Calculated properties

* Hg2CdSeS2 in Cmc21: r2SCAN+rVV10 density 6.86 g/cm³, energy above competing phases 44 meV/atom, cohesive energy 2.31 eV/atom
* germanium selenide in Cmcm, no. 63: optB86b-vdW density 5.52 g/cm³, energy above competing phases 32 meV/atom [lab value: GeSe (orthorhombic, Pnma): density 5.529 g/cm³]
* barium hexaferrite (BaFe12O19): r2SCAN+U density 5.26 g/cm³, energy above competing phases 0 meV/atom [lab value: density 5.28 g/cm³ (magnetoplumbite, M, 298 K, X-ray)]
* ScTiN2 in R-3m, no. 166: DFT (r2SCAN) density 4.88 g/cm³, energy above competing phases -1 meV/atom, cohesive energy 6.63 eV/atom